Simulation summary

formula	symmetry	case	method	⟨mh*⟩ (HSE06) [m0]
In3GaP4 (indium gallium phosphide)	P-43m	-	HSE06 with spin-orbit coupling where it matters, averaged at 300 K	0.58
Bi3SbO7	Cmcm	carriers: both	HSE06 with spin-orbit coupling where it matters, averaged at 300 K, over all directions	2.18
In2TeS2	I41md	-	HSE06 with spin-orbit coupling where it matters, averaged at 300 K, over all directions	2.01
SnK2P2S6	P-3	-	HSE06 with spin-orbit coupling where it matters, averaged at 300 K	1.79
SnAs2S6	R3	-	HSE06 with spin-orbit coupling where it matters, averaged at 300 K, over all directions	1.53
BiGa2S4 (bismuth gallium sulfide)	P4/nnc	-	HSE06 with spin-orbit coupling where it matters, averaged at 300 K, over all directions	2.42
CaY2O4 (calcium yttrium oxide)	Cmce	-	HSE06 with spin-orbit coupling where it matters, averaged at 300 K, over all directions	2.02